Calculated properties

Task: estimate the DFT-PBEsol result for Na₃LiH₈N₄ [C2] (remark: doubtful: the cell and its end members may not have kept one structure).
Answer: energy of mixing from NaH2N and LiH2N in the Fddd structure 9.923 meV/atom

Task: estimate the PET-OMAD-S (machine-learned potential) result for NaLi₃H₈N₄ [C2] (remark: doubtful: the cell and its end members may not have kept one structure).
Answer: energy of mixing from NaH2N and LiH2N in the Fddd structure 11.83 meV/atom